With MACE-MPA-0 (machine-learned potential), we obtain for ScZnIn (P6_3mc) a volume per atom of 20.4 A^3/atom. Calculations on a neutral Al vacancy (next to 6 Al, 2 Cu and 2 Pt) in Pt3Cu2Al10 (I4/mmm) (30-atom cell, from the pure elements) with r2SCAN+SOC (remark: doubtful: it includes the strain energy of another functional's geometry) yield a ΔEf of 2.46 eV. With rev-vdW-DF2, we obtain for the (11-20) surface of RhAl3S6 (R-3) (12.0 Å thick film) an ionization energy of 6.21 eV. With r2SCAN meta-GGA, we obtain for Bi at the Te position (BiTe) (site 2 of 2) in Pt3SSe3Te2 (Cm) (1 of 12 replaced) (remark: doubtful: it includes the strain energy of another functional's geometry) a substitutional energy of 0.11 eV. Calculations on neutral antisite Hf on the Ti sublattice (HfTi) in HfTi2Si2 (P4/mbm) (30-atom supercell) with r2SCAN meta-GGA yield a density of states within about 0.4 eV of the Fermi energy of 0.654 states/eV per atom. With HSE06 hybrid DFT, we obtain for KRbZrCl4Br2 (I-4) a volume per atom of 32.8 A^3/atom. With DFT-LDA, we obtain for Zn3AsBr2I (Pm) a calculated maximum gap around the Fermi energy of 1.175 eV and a calculated ε(lowest unoccupied) − ε(highest occupied) of 1.175 eV. Calculations on neutral antisite Ge on the Ni sublattice (GeNi) in Y2NiGe3 (P6/mmm) (24-atom supercell) with r2SCAN meta-GGA yield a mean radial shift ⟨Δr⟩ of the defect's first neighbours (negative if inward) of 0.172 Å and a maximum host-atom displacement of 0.172 Å. With DFT (PBEsol), we obtain for As at the S position (AsS) (site 1 of 4) in Li2CoGeS4 (Pc) (1 of 16 replaced) a substitutional energy of 1.95 eV. With mBEEF, we obtain for the (101) surface of Y3ScAg2 (P4/mmm) (6.8 Å thick film) a density of states within about 0.2 eV of the Fermi energy of 1.212 states/eV per atom. Calculations on the (001) surface of AuAgIn (P4/nmm) (8.7 Å thick film) with DFT-LDA (remark: doubtful: it includes the strain energy of another functional's geometry) yield a surface energy per unit area of 1.34 J m-2. Calculations on a neutral La monovacancy (VLa) in La2Cu3MnGe4 (P-4m2) (30-atom simulation cell, with respect to the elemental phases) with WC (remark: doubtful: it includes the strain energy of another functional's geometry) yield a ΔEf of 4.96 eV.